When the reaction O-H* + Mo(NtBu)2(NMe2)2 → O-Mo(NtBu)(NHtBu)(NMe2)2* (Mo(NtBu)2(NMe2)2 = bis(tert-butylimido)bis(dimethylamido)molybdenum) on a-HfO<sub>2</sub> slab with 6.7 surface OH per nm² (2.39 nm² supercell, gas pressure 10 Pa) is calculated with transition-state theory on r²SCAN+rVV10 (remark: this method missed its lab check on sticking probabilities; one patch of a glass that a learned potential made; the product can fall back, so it assumes a further step that takes 1 s; with estimated vibrations), the log10 of the net rate per site in s⁻¹, ignoring competing reactions (150 °C) is 4.1, the log10 of the net rate per site in s⁻¹, ignoring competing reactions (250 °C) is 0.6, the log10 of the net rate per site in s⁻¹, ignoring competing reactions (350 °C) is -2.7 and the log10 of the net rate per site in s⁻¹, ignoring competing reactions (450 °C) is -5.1.
We ran transition-state theory on rev-vdW-DF2//r²SCAN+rVV10 on Co(CO)3(NO) adsorbed on bare TiN(100) (1.16 nm² cell, gas at 10 Pa) (remark: not checked against measurements; its electronic state is in doubt; the adsorbed molecule has a nearly broken bond) and found that its log10 of the equilibrium fractional coverage by the intact molecule, ignoring reactions (250 °C) is 0.0.
We ran r²SCAN+rVV10 on the reaction MoOCl4 → MoOCl3* + Cl* on W(110), with half a layer of O in threefold hollows (2×1) (1.13 nm² cell) (remark: this method missed its lab check on barriers; a structure isn't fully relaxed) and found that its transition-state energy (relative to the separated reactants) is -2.93 eV.
When the reaction F* + MoOCl4 → MoOFCl4* (bound by one of its O in the place of that F) on amorphous SiO2 with 4.1 F per nm² (1.45 nm² cell, gas at 10 Pa) is calculated with transition-state theory on HSE06-D3(BJ)//r²SCAN+rVV10 (remark: r2SCAN+rVV10 missed its lab check on sticking probabilities; one patch of a glass that a learned potential made; the slab has a lower form; with estimated vibrations), the log10 of the rate constant of the reaction from the adsorbed state in s⁻¹ (250 °C) is -4.1.
We ran transition-state theory on rev-vdW-DF2//r²SCAN+rVV10 on the reaction Ru(EtCp)2 → C14H17Ru* + H* (by C-H scission; Ru(EtCp)2 = bis(ethylcyclopentadienyl)ruthenium) at a full inhibitor layer of (dimethylamino)dimethyl(octyl)silane (bound by SiMe2(nOct)(NMe2) → SiC12H28N* + ½ H2; 1.9 per nm²), less one molecule per cell, on Ru(0001) (clean surface) (1.57 nm² supercell, gas pressure 10 Pa) (remark: not checked against measurements; assumes that the H is carried off; the reference layer relaxed to a lower form; with estimated vibrations) and found that its log10 of the net rate per site in s⁻¹, ignoring competing reactions (150 °C) is 2.1, its log10 of the net rate per site in s⁻¹, ignoring competing reactions (250 °C) is 1.4 and its log10 of the net rate per site in s⁻¹, ignoring competing reactions (350 °C) is 1.0.